First-principles data

At the PBEsol level, CaCo2GeP in I4mm (lattice fixed to that of SrCo2GeP) shows a bulk resistivity at room temperature of 32.2 μΩ·cm.
At the PBEsol level, IrPtW2 in I4/mmm shows a bulk resistivity at room temperature of 14.2 μΩ·cm.
According to PBEsol, GaTaY in P4/nmm has a bulk resistivity at room temperature of 32.0 μΩ·cm.
According to PBEsol, InNSc2Zn in P4/mmm has a bulk resistivity at room temperature of 35.9 μΩ·cm.